Simulation summary

r2SCAN+rVV10 predicts that a free-standing (011) film of 4 cation layers cut from polar orthorhombic (Pca21) HfO2 (polar axis c, 1×2 cell, with 1 × (O²⁻ added on the positive face and O²⁻ taken off on the negative face) per 74 Å² cell, faces named by its polarization as cut) (remark: not checked against measurements; the film left that phase as it relaxed, and what it became depends on the search) has a mean bond length of O bound to 2 cations (at the polarization's negative face) of 2.04 Å, a mean Bader charge of O bound to 2 cations (at the polarization's negative face) of -1.33 e, a mean bond length of O bound to 3 cations (at the polarization's negative face) of 2.12 Å and a mean Bader charge of O bound to 3 cations (at the polarization's negative face) of -1.31 e. rev-vdW-DF2 predicts that TiCl₃ on Si-terminated C54-TiSi₂(111) has a zero-point energy change on adsorption of 0.02 eV, a net Bader charge on the adsorbate of -0.07 e, a work function change on adsorption (one adsorbate per 1.36 nm²) of 0.47 eV and a highest harmonic wavenumber of the adsorbate of 431 cm-1. HSE06 ΔSCF predicts that an Al atom (bonded to 4 O at 1.69 to 1.90 Å; 6.0 Å into the amorphous Al2O3 from the interface) in a stack of In₀.₅Ga₀.₅As(110)–Al₂O₃ interface structure (remark: atoms' shifts narrowly missed their lab check; one small model of the interface; the alloy is an ordered stand-in; the frozen core made Al's shifts 12% off in test molecules) has a core-level Al 2p binding-energy shift (relative to the mean line inside the amorphous Al2O3) of -0.41 eV. rev-vdW-DF2 gives Al(N(CH3)2)(EtCp) adsorbed on Al/Co-terminated CoAl(110) a net Bader charge on the adsorbate of -0.29 e, a work function change on adsorption (one adsorbate per 1.6 nm²) of -0.73 eV and a highest harmonic wavenumber of the adsorbate of 3032 cm-1. DFT-PBEsol predicts that the amorphous phase of Rh₆₅Al₃₅ (melt-quenched) (remark: a learned potential made the glass) has a typical distance from Al to the nearest Al of 2.82 Å, a typical distance from Al to the nearest Rh of 2.44 Å and a typical distance from Rh to the nearest Rh of 2.62 Å. HSE06 on r2SCAN+rVV10 geometries predicts that ZrO₂:Y,Ti (P21/c monoclinic), Y on 12.5% and Ti on 6.25% of cation sites, compensating vacancies on 3.12% of O sites (stress-free, one quasi-random Zr26Y4Ti2O62 cell) (remark: not checked against measurements; the polar phase is strongly distorted) has a highest filled level relative to the polar Pca21 phase's (aligned at the anions) of -0.04 eV and a lowest empty level relative to the polar Pca21 phase's (aligned at the anions) of 0.01 eV. HSE06-D3(BJ)//r2SCAN+rVV10 predicts that the ligand transfer F* + BCl3 → Cl* + BFCl2, which hands Cl to a top Mg atom (originally bonded to 5 F) on MgF₂ (110) surface (1.58 nm² cell) (remark: not checked against measurements; the ligand ends on another atom) has a reaction energy (from the separated reactants to the separated products) of -0.31 eV. ωB97M-V without VV10//ωB97X-D3(BJ) predicts that gaseous H3PO3 (name: phosphonic acid) has a dipole moment of 1.61 D and a mean static electronic polarizability of 5.21 Å³. r2SCAN+rVV10 gives bis(cyclopentadienyl)ruthenium adsorbed on wz-CoO(0001) with 5.7 bridging OH nm⁻², as a model of the native oxide on cobalt (1.40 nm² cell) a change in the cell's dipole moment on adsorption (positive if its positive end points outward) of 0.15 e Å, a zero-point correction to the adsorption energy of 0.01 eV and a harmonic entropy of adsorption (250 °C, 1 bar) of -159 J/(mol K). r2SCAN+rVV10 gives the band of the antisymmetric Ge-H stretch of GeH3 bonded to Ge (2 modes per cell) at the reacting site after the step GeH4(g) → GeH3* + H* (at the two atoms of one dimer (bare Ge and bare Ge)) on otherwise H-terminated Si(001)-2×1 (2.4 nm² cell) (remark: the product may have lower forms) a mean length of the stretching bonds of 1.529 Å and a Cartesian force constant between the bond's two atoms (along the bond) of 15.8 eV/Å². LAK ΔSCF on r2SCAN geometries gives an O atom (neighbours Zn at 1.90 Å (which has 4 O), Zn at 2.05 Å (4 O), In at 2.14 Å (6 O); 2.98 Å from the defect) at an O vacancy (charge +2; the missing O was bonded to 1 In, 1 Ga and 1 Zn; nearest metals Zn at 2.3 Å, Ga at 2.7 Å, In at 3.0 Å, In at 3.1 Å and Ga at 3.4 Å) in amorphous multicomponent oxide with In, Ga and Zn cations in a mole ratio of 2:1:2 (remark: not checked against measurements; a learned potential made the glass; without the cell's charged background, about 0.2 eV higher per unit of positive charge) a core-level O 1s binding-energy shift (relative to its element's mean in the defect-free film) of -0.71 eV. ωB97X-D3(BJ) predicts that gaseous InMe(NH3)⁻ (doublet, in loosely held pieces, anion of: ammine(methyl)indium) (remark: the ion is at best metastable) has a Hirshfeld charge on the In atom of -0.54 e and a Hirshfeld spin population on the In atom of 0.89. HSE06 on r2SCAN geometries predicts that an O atom (bonded to 2 Ga and 2 Zn at 1.81 to 2.14 Å) in amorphous In-Ga-Zn oxide (In:Ga:Zn = 1:4:1) (defect-free, quenched sample 1) (remark: such values missed their lab check; a learned potential made the glass) has a quadrupole coupling C_Q of ¹⁷O of 2.24 MHz. r2SCAN+rVV10 predicts that one triplet O2 molecule in SiOCN glass (H atomic fraction 11%, model stoichiometry Si₄₀O₄₀N₁₈C₁₀H₁₄) (at one cell's bottleneck, in a ring of 9 Si, 2 C, 4 N and 3 O atoms, centred 1.97 Å from the nearest atom of the undisturbed glass, closest contact O to H 2.37 Å) (remark: not checked against measurements; the glass is a bond-switching model; the search can miss sites where the gas takes an electron or reacts) has a barrier to permeation (highest point of the easiest path through the glass, relative to the free gas) of 0.72 eV, a barrier to diffusion (highest point of the easiest path through the glass, relative to the lowest site) of 1.05 eV and a zero-point correction to the barrier to permeation of 0.04 eV. HSE06+rVV10 on r2SCAN+rVV10 geometries gives single K atom on freestanding 1H-phase MoTe₂ monolayer with two Te vacancies on opposite faces at nearest sites (remark: not checked against measurements; the highest hop lies on one face, not in the crossing) a barrier to pass through the sheet from where it lands of 2.36 eV. rev-vdW-DF2 gives the reaction Ru(chd)(CO)2* → Ru(chd)(CO)* + CO* on Ru(10-11) (chd: 1,3-cyclohexadiene) (remark: this method puts whole depositions too far uphill) a reaction energy (each species adsorbed separately) of -0.59 eV.